DFT results

Calculations on a neutral tin-site vacancy (V<sub>Sn</sub>) (site 3 of 5) in tetragonal Ca<sub>3</sub>LaSn<sub>12</sub> (P4/mmm, #123) (32-atom simulation cell) with r2SCAN meta-GGA (remark: doubtful) yield a density of states within about 0.4 eV of the Fermi level of 0.468 states/eV per atom.

Calculations on neutral interstitial lanthanum (La<sub>i</sub>) in cubic LaTa<sub>4</sub>O<sub>12</sub> (Im-3m, #229) (34-atom simulation cell) with r2SCAN+D3(BJ)-ATM yield a density of states within about 0.4 eV of the Fermi level of 0.136 states/eV per atom.

Calculations on tetragonal LaRhGa<sub>4</sub>Si<sub>2</sub> (P4/mmm, #123) with rev-vdW-DF2 yield a density of states within about 0.4 eV of the Fermi level of 0.347 states/eV per atom.

With HSE06 hybrid DFT, we obtain for a neutral palladium-site vacancy (V<sub>Pd</sub>) (site 4 of 4) in tetragonal Hf<sub>2</sub>Pd<sub>9</sub>Bi (P4/mmm, #123) (24-atom simulation cell) a density of states within about 0.4 eV of the Fermi level of 0.294 states/eV per atom.

Calculations on tetragonal Ti<sub>2</sub>CrCN<sub>2</sub> (I4mm, #107) with HSE06 hybrid DFT (remark: not the ground state) yield a density of states within about 0.4 eV of the Fermi level of 0.179 states/eV per atom, a spin polarisation near the Fermi level of -34.21 % and a largest spin moment on one atom of 2.503 μB.

With TASK, we obtain for a substitutional zinc impurity at the nickel site (Zn<sub>Ni</sub>) in hexagonal TiNiGe (P-62m, #189) (16.7% Zn doping) (remark: doubtful: the average over energy may be far from the value at the Fermi level itself, and can even change the other way) a density of states within about 0.4 eV of the Fermi level of 0.582 states/eV per atom.

Calculations on a neutral tantalum-site vacancy (V<sub>Ta</sub>) (next to 3 Se and 3 Te) in trigonal TaWSe<sub>2</sub>Te<sub>2</sub> (P3m1, #156) (36-atom simulation cell) with HISS yield a density of states within about 0.4 eV of the Fermi level of 0.260 states/eV per atom.

Calculations on a substitutional tantalum impurity at the yttrium site (Ta<sub>Y</sub>) in tetragonal yttrium dicarbide (sublattice concentration 1/8) with DFT (PBEsol) yield a density of states within about 0.4 eV of the Fermi level of 0.256 states/eV per atom.

With r2SCAN+rVV10, we obtain for monoclinic LaThPt<sub>4</sub>Si<sub>4</sub> (C2/m, #12) a density of states within about 0.4 eV of the Fermi level of 0.519 states/eV per atom.

Calculations on a substitutional aluminum impurity at the zinc site (Al<sub>Zn</sub>) (next to 4 Ca and 4 Sr) in tetragonal ordered Sr<sub>0.5</sub>Ca<sub>1.5</sub>Zn (P4mm, #99) (sublattice concentration 1/8) with r2SCAN+D3(BJ)-ATM+SOC yield a density of states within about 0.4 eV of the Fermi level of 0.755 states/eV per atom.

With r2SCAN+SOC, we obtain for orthorhombic Sn<sub>8</sub>Si<sub>4</sub>Ge<sub>11</sub>N (Amm2, #38) a density of states within about 0.4 eV of the Fermi level of 0.188 states/eV per atom.

Calculations on Bi substituting for V in VPd3 (Pm-3m) (1 in 8) with DFT (PBEsol) (remark: not the ground state) yield a density of states within about 0.4 eV of the Fermi level of 0.960 states/eV per atom, a spin polarisation near the Fermi level of 64.49 %, a net spin moment of the cell of 8.709 μB and a largest spin moment on one atom of 1.550 μB.

With mBEEF, we obtain for a neutral magnesium-site vacancy (V<sub>Mg</sub>) in monoclinic ordered Ba<sub>2.5</sub>Sr<sub>2.5</sub>Mg (C2/m, #12) (36-atom simulation cell) a density of states within about 0.4 eV of the Fermi level of 1.336 states/eV per atom.

Calculations on a substitutional gallium impurity at the aluminum site (Ga<sub>Al</sub>) (14-fold site) in cubic FeAl<sub>2</sub> (Fd-3m, #227) (sublattice concentration 1/16) with r2SCAN meta-GGA yield a density of states within about 0.4 eV of the Fermi level of 0.524 states/eV per atom, a spin polarisation near the Fermi level of -58.95 %, a net spin moment of the cell of 10.74 μB and a largest spin moment on one atom of 1.525 μB.

With rev-vdW-DF2, we obtain for a substitutional hafnium impurity at the titanium site (Hf<sub>Ti</sub>) (6-fold site) in cubic Ti<sub>2</sub>Ni (Fd-3m, #227) (sublattice concentration 1/16) a density of states within about 0.4 eV of the Fermi level of 1.438 states/eV per atom.

With r2SCAN+SOC, we obtain for rhombohedral Ge<sub>2</sub>Si<sub>5</sub>C<sub>5</sub>Sn<sub>2</sub> (R3m, #160) a density of states within about 0.4 eV of the Fermi level of 0.122 states/eV per atom.

With HISS, we obtain for tetragonal Ba<sub>2</sub>Au<sub>3</sub>Sn<sub>4</sub>Ge (P-4m2, #115) a density of states within about 0.4 eV of the Fermi level of 0.312 states/eV per atom.

Calculations on hexagonal ThHg<sub>3</sub> (P6<sub>3</sub>/mmc, #194) with DFT (PBEsol) yield a density of states within about 0.4 eV of the Fermi level of 0.601 states/eV per atom.

Calculations on a substitutional niobium impurity at the indium site (Nb<sub>In</sub>) (site 1 of 2) in rhombohedral In<sub>3</sub>Te<sub>4</sub> (R-3m, #166) (sublattice concentration 1/12) with rVV10 yield a density of states within about 0.4 eV of the Fermi level of 0.490 states/eV per atom.

Calculations on a neutral sulfur-on-selenium antisite (S<sub>Se</sub>) in monoclinic V<sub>5</sub>Se<sub>2</sub>S<sub>2</sub> (C2/m, #12) (27-atom simulation cell) with r2SCAN+rVV10+SOC yield a density of states within about 0.4 eV of the Fermi level of 0.650 states/eV per atom.

With AM05, we obtain for Ta2WMo5N8 (P3m1) a density of states within about 0.4 eV of the Fermi level of 0.362 states/eV per atom.

With r2SCAN meta-GGA, we obtain for Sc2WBiO8 (Cmmm) a density of states within about 0.4 eV of the Fermi level of 0.111 states/eV per atom.

With vdW-DF2, we obtain for Pb substituting for Al (site 3 of 3) in RuNi4Al5 (P4/mmm) (1 in 20) a density of states within about 0.4 eV of the Fermi level of 0.485 states/eV per atom.

With revTPSS, we obtain for hexagonal TiAl<sub>2</sub> (P6<sub>3</sub>/mmc, #194) a density of states within about 0.4 eV of the Fermi level of 0.492 states/eV per atom.